Crystal	Case	Method	Remark	Thermochemical threshold energy at 0 K [eV]
dissociative ionization of gas-phase GaOBr by electron impact to give GaBr⁺ + O + 2e⁻	-	B2GP-PLYP-D3(BJ)//ωB97X-D3(BJ)	not checked against measurements	12.73
the gas-phase ion-pair formation e⁻ + Nb(NtBu)Br → Nb(NtBu)⁺ + Br⁻ + e⁻	-	B2GP-PLYP-D3(BJ)//ωB97X-D3(BJ)	not checked against measurements	7.38
gas-phase dissociative electron attachment e⁻ + In(CH2SiMe3)Cl2 → InCl2 + CH2SiMe3⁻	-	ωB97M-V//ωB97X-D3(BJ)	not checked against measurements	1.93
dissociative electron attachment to gas-phase Ni(CO)₃(THF) yielding Ni(CO)₃⁻ and tetrahydrofuran	thf: tetrahydrofuran	r²SCAN-D4//ωB97X-D3(BJ)	not checked against measurements	-0.89
gas-phase dissociative electron attachment e⁻ + GaMe3(NHMe2) → GaMe2(NHMe2)⁻ (as loosely held pieces) + CH3	-	ωB97M-V//ωB97X-D3(BJ)	not checked against measurements	2.79
dissociative electron ionisation of an isolated GeHF₂Cl molecule giving neutral GeHF₂, Cl⁺ and 2 outgoing electrons	-	B2GP-PLYP-D3(BJ)//ωB97X-D3(BJ)	not checked against measurements	16.97
gas-phase dissociative electron attachment e⁻ + Ni(CO)3(CNMe) → Ni(CO)3 + CNMe⁻ (as loosely held pieces)	CNMe: methyl isocyanide	PBE0-D3(BJ)//ωB97X-D3(BJ)	not checked against measurements	1.58
gas-phase dissociative ionization e⁻ + SiH2Me2 → SiH2Me + CH3⁺ + 2 e⁻	-	PBE0-D3(BJ)//ωB97X-D3(BJ)	not checked against measurements	13.69
gas-phase ion-pair formation e⁻ + Mo(allyl)(CO) → Mo(allyl)⁻ + CO⁺ + e⁻	-	ωB97M-V//ωB97X-D3(BJ)	not checked against measurements; a ground state's spin is unsure	15.09
gas-phase dissociative electron attachment e⁻ + RhMe(CO)4 → Rh(CO)4 + CH3⁻	-	ωB97M-V//ωB97X-D3(BJ)	not checked against measurements	1.99
gas-phase dissociative ionization e⁻ + SbH2Me → SbHMe⁺ + H + 2 e⁻	-	PBE0-D3(BJ)//ωB97X-D3(BJ)	not checked against measurements	10.77
gas-phase dissociative ionization e⁻ + TaCl4(OMe) → TaCl3(OMe) + Cl⁺ + 2 e⁻	-	B2GP-PLYP-D3(BJ)//ωB97X-D3(BJ)	not checked against measurements	16.90
gas-phase dissociative ionization e⁻ + HfCpH3 → HfH3⁺ + Cp + 2 e⁻	-	CCSD(T)//ωB97X-D3(BJ)	not checked against measurements	12.34
gas-phase dissociative ionization e⁻ + LaHEt2 → LaHEt⁺ + C2H5 + 2 e⁻	-	CCSD(T)//ωB97X-D3(BJ)	not checked against measurements	7.76
F-loss channel forming TiO⁻ in DEA to gaseous TiOF	-	PBE0-D3(BJ)//ωB97X-D3(BJ)	not checked against measurements	4.64
gas-phase dissociative electron attachment e⁻ + BMe2(OMe) → BMe(OMe) + CH3⁻	-	PBE0-D3(BJ)//ωB97X-D3(BJ)	not checked against measurements	4.31
Br-loss channel forming NiH⁻ in DEA to gaseous NiHBr	-	r²SCAN-D4//ωB97X-D3(BJ)	not checked against measurements; a ground state's spin is unsure	2.57
gas-phase ion-pair formation e⁻ + GaF3(PMe3) → GaF2(PMe3)⁺ + F⁻ + e⁻	-	r²SCAN-D4//ωB97X-D3(BJ)	not checked against measurements	8.49
S⁻ + MoCl⁺ ion-pair channel of gas-phase MoSCl under electron impact	-	PBE0-D3(BJ)//ωB97X-D3(BJ)	not checked against measurements	10.38
the gas-phase ion-pair formation e⁻ + Si(OtBu) → Si⁻ + OtBu⁺ (rearranged) + e⁻	-	ωB97M-V//ωB97X-D3(BJ)	not checked against measurements	9.17
gas-phase ion-pair formation e⁻ + B(OEt)3 → B(OEt)2⁺ + OEt⁻ + e⁻	-	ωB97M-V//ωB97X-D3(BJ)	not checked against measurements	9.81
the gas-phase dissociative ionization e⁻ + InHMe → InH + CH3⁺ + 2 e⁻	-	B2GP-PLYP-D3(BJ)//ωB97X-D3(BJ)	not checked against measurements	10.82
the gas-phase dissociative ionization e⁻ + SiMe3(OMe) → SiMe3⁺ + OCH3 + 2 e⁻	-	PBE0-D3(BJ)//ωB97X-D3(BJ)	not checked against measurements	10.97
the gas-phase dissociative ionization e⁻ + RuCl2(NH2) → RuCl2 + NH2⁺ + 2 e⁻	-	r²SCAN-D4//ωB97X-D3(BJ)	not checked against measurements	13.36
gas-phase dissociative ionization e⁻ + MoCpCl(CO)2 → MoCpCl(CO)⁺ + CO + 2 e⁻	-	PBE0-D3(BJ)//ωB97X-D3(BJ)	not checked against measurements; a ground state's spin is unsure	8.56
gas-phase dissociative electron attachment e⁻ + AgCp → Ag + Cp⁻	-	CCSD(T)//ωB97X-D3(BJ)	not checked against measurements	-0.24
the gas-phase dissociative ionization e⁻ + InH2Ph → InHPh + H⁺ + 2 e⁻	-	CCSD(T)//ωB97X-D3(BJ)	not checked against measurements	16.66
gas-phase ion-pair formation e⁻ + Mg(NH2)(NEtMe) → Mg(NEtMe)⁺ (rearranged) + NH2⁻ + e⁻	-	r²SCAN-D4//ωB97X-D3(BJ)	not checked against measurements	9.50
the gas-phase dissociative electron attachment e⁻ + SiBr(OMe)2 → SiBr(OMe)⁻ + OCH3	-	ωB97M-V//ωB97X-D3(BJ)	not checked against measurements	2.19
the gas-phase dissociative ionization e⁻ + ZrHCl3 → ZrCl3 + H⁺ + 2 e⁻	-	PBE0-D3(BJ)//ωB97X-D3(BJ)	not checked against measurements	16.43
dissociative electron ionisation of an isolated InH₂(OH) molecule giving neutral InH(OH), H⁺ and 2 outgoing electrons	-	CCSD(T)//ωB97X-D3(BJ)	not checked against measurements	16.55
gas-phase dissociative electron attachment e⁻ + c-C4H3F5 → C4H2F5 (SMILES FC1[CH]C(F)(F)C1(F)F) + H⁻	parent molecule: 1,1,2,2,3-pentafluorocyclobutane	PBE0-D3(BJ)//ωB97X-D3(BJ)	not checked against measurements	3.64